Calculated properties

We ran HSE06 on r2SCAN+rVV10 geometries on Ho-substituted Pbca ZrO₂ (antipolar orthorhombic), Ho/(all cations) = 12.5%, compensating O vacancy site fraction = 3.12% (relaxed lattice parameters and positions (zero stress), one Zr₂₈Ho₄O₆₂ SQS, no configurational averaging) (remark: not checked against measurements; a more distorted form of the stress-free polar phase is lower; 4f levels left out) and found that its ΔE_HOMO relative to the polar Pca2_1 phase, aligned at the anions is -0.07 eV and its lowest unoccupied level relative to that of the polar Pca21 phase, aligned at the anions is 0.20 eV.
We ran DFT-HSE06 on the complex formed by a lithium interstitial and an iron atom occupying a gallium lattice site in gallium nitride (lowest-energy structure taken separately for each charge) (remark: not checked against measurements) and found that its ΔE^f (q = +1, EF = Ev, hydrostatic, ΔV/V0 = -1.5%) is 110 meV, its ΔE^f (q = +1, EF = Ev, hydrostatic, ΔV/V0 = +1.5%) is -107 meV, its ΔE_form (-2% biaxial strain, (001) plane, q = +1, EF at VBM) is 307 meV, its ΔE_form (+2% biaxial strain, (001) plane, q = +1, EF at VBM) is -160 meV, its ΔE_form (-1% strain, uniaxial stress ∥ [100], q = +1, EF at VBM, most stable orientation) is 86 meV and its ΔE_form (+1% strain, uniaxial stress ∥ [100], q = +1, EF at VBM, most stable orientation) is -16 meV.
We ran RPBE on Ta₃B₄ (Immm) (remark: not checked against measurements) and found that its SF, summed over both spins is 28.5 Å⁻², its average carrier speed at the Fermi level is 7.56 ×10⁵ m/s and its DOS at EF is 0.265 states/(eV atom).
When Bi2 supported on 4H-SiC(0001) with one H bonded to every surface Si atom (lowest total energy among the structures sampled, no cluster-surface reaction) is calculated with r2SCAN+rVV10 (remark: this method missed its lab check), the Eb/n relative to isolated gas-phase atoms (positive = bound) is 1.25 eV.
We ran DFT-r2SCAN on a Ga atom (with a share of the trapped electrons; neighbours O at 1.91, 1.92 and 2.02 Å; nearest metal Zn at 2.54 Å; 1.55 Å from the defect) at an O vacancy with one H 2.7 Å away (charge -1; as H on metal; the missing O was bonded to 1 In, 1 Ga and 1 Zn; the metals nearest to the vacant site are Ga at 1.6 Å, Zn at 1.7 Å, In at 2.3 Å, Zn at 3.2 Å and Zn at 3.7 Å) in a-In–Ga–Zn–O with cation ratio In:Ga:Zn = 5:1:6 (remark: not checked against measurements; a learned potential made the glass; it may ionize in a larger cell; metals trap two of the electrons, and in HSE06 such forms are almost never as stable as charge +1; without the cell's charged background, about 0.2 eV higher per unit of positive charge; with the core hole its sign may differ) and found that its Ga 1s binding energy shift without final-state effects, relative to the Ga average in the defect-free film is -0.01 eV and its change in the atom's initial-state Ga 1s binding energy on introducing the defect is -0.12 eV.
When Rh on Si's site in β-Si3N4 (P63/m) (charge -2, spin 3/2, about Cs symmetry, nucleus: N with 3 Si at 1.70 to 1.75 Å, 4.53 Å from the atom with the most spin, mean of 2 alike) is calculated with DFT-HSE06, the integrated p spin density inside the atomic PAW sphere is 0.003 electrons.
When an erbium atom occupying a boron lattice site in zinc-blende boron phosphide is calculated with DFT-r2SCAN, the distance between Er and its nearest neighbor P in the +1 charge state is 2.41 Å, the Er dopant offset from the lattice site at q = +1 is 0.81 Å, the distance between Er and its nearest neighbor P in the 0 charge state is 2.45 Å and the Er dopant offset from the lattice site at q = 0 is 0.81 Å.
We ran r2SCAN molecular dynamics on one impact of a neutral 25 eV Ar atom on α-quartz SiO₂(0001) with 9.7 geminal silanols per nm², Cl-substituted at 6.3 OH sites per nm² (along the surface normal, aiming point 0.1 Å from the uppermost Si atom, trajectory missing Cl 2.7 Å above the top by 1.97 Å and H 1.7 Å above the top by 1.32 Å, 0 K slab, depth d > 0 below the host's highest atom, d < 0 above it) (remark: the total energy wasn't well conserved; one trajectory, not a mean) and found that its kinetic energy of the target slab 382.4 fs into the simulation is 5.03 eV and its kinetic energy of the target slab 422.9 fs into the simulation is 4.60 eV.
We ran r2SCAN+rVV10 on initially clean ZrN(100) after adsorption of 14.3 Cl atoms per nm² (0.84 nm² supercell) (remark: a rebuilt layer, which a real surface needn't reach; its electronic state is in doubt; the slab may be too thin; this coverage is unstable against its neighbours, or a lower structure was missed) and found that its vacuum level relative to the Fermi level is 5.13 eV and its work function change relative to the unmodified surface is 2.84 eV.
We ran r2SCAN+rVV10 on tetragonal P42/nmc HfO₂ with Ca and Nb substituting 6.25% and 12.5% of the cations, respectively (relaxed lattice parameters and positions (zero stress), one Hf₂₆Nb₄Ca₂O₆₄ SQS, no configurational averaging) (remark: the tetragonal cell is distorted, and is tetragonal only on average; the cell is held, and may deform if free) and found that its mean Born dynamical charge of Nb is 6.19 e, its mean Born dynamical charge of Hf is 5.29 e, its mean Born dynamical charge of Ca is 2.54 e and its mean Born dynamical charge of O is -2.61 e.
We ran r2SCAN with HSE06 band edges on a tantalum interstitial in ordered In₀.₂₅Al₀.₇₅As (P-43m) (ordered alloy, chemical potentials referenced to the elemental phases) (remark: a lower state may be missing; not checked against measurements) and found that its defect formation energy E^f for a mid-gap Fermi level is 3.83 eV and its q minimizing the formation energy E_f(q) at EF = Eg/2 above the VBM is 2 e.
When the gas-phase oxidative addition of CH₃CH₂I to Co(CH₂CHCH₂)(CO)₂ to form Co(CH₂CHCH₂)(C₂H₅)I(CO)₂ is calculated with transition-state theory with Eckart tunneling on r2SCAN-D4//ωB97X-D3(BJ) (remark: the same calculation in ωB97M-V missed its lab check on rates; may be far slower at low pressure; backside and radical paths weren't searched), the log₁₀[k∞(100 °C)/(cm³ molec⁻¹ s⁻¹)] is -28.2, the log₁₀[k∞(200 °C)/(cm³ molec⁻¹ s⁻¹)] is -25.5, the log₁₀[k∞(300 °C)/(cm³ molec⁻¹ s⁻¹)] is -23.7 and the log₁₀[k∞(400 °C)/(cm³ molec⁻¹ s⁻¹)] is -22.4.
We ran RPBE//rev-vdW-DF2 on SiCl adsorbed on Si-terminated Mo₃Si(110) precovered with 14.8 F per nm² (supercell area of 1.35 nm²) (remark: the same calculation in rev-vdW-DF2 missed its lab check on clean surfaces; the surface itself rearranges; the layer rearranges into a higher form than its reference, and a lower one may exist; the layer has a lower arrangement that the search missed; may include a further rebuilding of the surface; the clean surface was searched harder than the layer) and found that its change in E_ads with respect to the pristine surface (positive = less strongly bound) is 1.07 eV.
We ran HSE06 on r2SCAN geometries on Ar interstitial at the interstitial-type Frank partial dislocation in silicon (Fd-3m) (Burgers vector 1/3⟨111⟩, line along ⟨110⟩, fault plane (111), core structure: 5/7 ring, with every atom fourfold, one defect per 15.4 Å of line) (remark: the same calculation in r2SCAN missed its lab check) and found that its Eb to the dislocation (q = 0, Eb > 0 attractive) is 2.92 eV and its Eb to the dislocation (q = -1, Eb > 0 attractive) is 3.42 eV.
When gaseous Mo(acac)2 (name: bis(acetylacetonato)molybdenum) is calculated with binary-encounter-Bethe (BEB) theory on G0W0 levels//ωB97X-D3(BJ) (remark: not checked against measurements), the total electron ionization cross section at 8 eV is 0.439 Å², the total electron ionization cross section at 10 eV is 1.71 Å², the total electron ionization cross section at 12 eV is 3.55 Å², the total electron ionization cross section at 15 eV is 7.19 Å², the total electron ionization cross section at 20 eV is 15.3 Å² and the total electron ionization cross section at 30 eV is 27.0 Å².
We ran DFT-r2SCAN on an O atom (bonded to 1 In and 2 Ga at 1.82 to 2.15 Å) in a-In–Ga–Zn–O with cation ratio In:Ga:Zn = 1:2:1 (melt-quench model no. 7, without defects) (remark: such values missed their lab check; a learned potential made the glass) and found that its C_Q(¹⁷O) is 6.37 MHz and its asymmetry parameter of the nuclear quadrupole interaction is 0.41.